compound, symmetry, case, theory, remark, smallest-magnitude principal value of the ¹⁷⁷Hf hyperfine tensor [MHz], intermediate-magnitude principal value of the ¹⁷⁷Hf hyperfine tensor [MHz], ¹⁷⁷Hf A-tensor eigenvalue of largest magnitude [MHz]
monoclinic HfO2, P21/c, "Zr on Hf's site next to interstitial H, charge 0, spin 1/2, about C1 symmetry, nucleus: Hf with 7 O at 2.04 to 2.26 Å, 5.67 Å from the atom with the most spin", HSE06 hybrid DFT, hardly checked against measurements for such a metal; this charge is never the stable one; the isotropic part lacks core polarization, 7.97, 8.46, 8.73
ordered Hf₀.₅Zr₀.₅O₂, No. 7, "aluminum-fluorine pair (Al_Zr–F_O), polar orthorhombic phase, Hf and Zr in alternate (001) planes, charge -1, spin 1/2, on the O site with 1 Hf and 2 Zr at a mean 2.11 Å, about C1 symmetry, nucleus: Hf with 7 O at 2.05 to 2.25 Å, 3.44 Å from the atom with the most spin", HSE06 hybrid DFT, hardly checked against measurements for such a metal; the isotropic part lacks core polarization, 29.1, 31.1, 31.5